Formula	Space group	Case	Method	Remark	Result	expt.
FeCr(PO4)2	P21/m	-	r2SCAN+U	-	compression modulus 76 GPa	-
(100)-oriented ordered In$_{0.5}$Al$_{0.5}$Sb surface	P$\bar{4}$m2, no. 115	-	r2SCAN+rVV10	-	surface energy per unit area 0.65 J m⁻²	-
(10$\bar{1}$0)-oriented Sc$_{2}$SbS surface	P6$_{3}$/mmc, no. 194	-	r²SCAN	-	electron work function 4.05 eV	-
PdSO$_{4}$	C2/c, no. 15	-	HSE	-	calculated bandgap energy 3.15 eV	-
Sc3Ga3Al	C2/m	-	r²SCAN	-	mass per unit volume 4.60 g/cm³; decomposition energy (negative if stable) 37 meV/atom; cohesive energy of the solid 4.09 eV atom⁻¹; electronic DOS g(E$_{F}$) 0.52 per eV per atom	-
ZnSc$_{4}$	I4/mmm, no. 139	-	r²SCAN	the magnetic order is undecided	max. atomic moment 0.61 μ_B; magnetization 0.28 T; spin polarization ratio at the Fermi energy (absolute value) 13 %; energy of the lowest non-ferromagnetic order relative to the ferromagnetic state -1 meV per magnetic atom	-
AlS	P63/mmc	-	derived from AMSET without the carriers' screening of phonons (r2SCAN's bands fitted to HSE06's, with spin-orbit coupling), and from the phonons' Boltzmann equation (r2SCAN+rVV10)	-	peak p-type ZT at 600 K with the lattice thermal conductivity scaled from 300 K 0.025	-
CaCu3Sn4O12	Im-3	start: r²SCAN	spin-polarised G₀W₀@r2SCAN	-	energy of the lowest unoccupied d state above the CBM (G0W0 from r2SCAN) 0.67 eV	-
ThTc2Al10	Cmcm	-	r²SCAN	-	rms electron velocity at the Fermi level 2.45 10⁵ m/s; intraband plasma frequency for a-axis polarisation 1.95 eV; ħω_p,b 1.93 eV; plasma frequency ω$_{p}$ along c 2.40 eV	-
GaPr$_{3}$Te$_{2}$	Fddd, no. 70	-	r2SCAN+rVV10	-	formation energy from the elements -1.40 eV atom⁻¹	-
Sr2MgUO6	P21/c	-	r²SCAN	-	net magnetization 0.00 μB/atom	-
LuLaO$_{3}$	Pnma, no. 62	-	HSEsol	-	calculated direct band gap 6.38 eV; mass per unit volume 8.40 g/cm³; decomposition energy (negative if stable) -3 meV/atom	optical gap 5.6 eV (perovskite)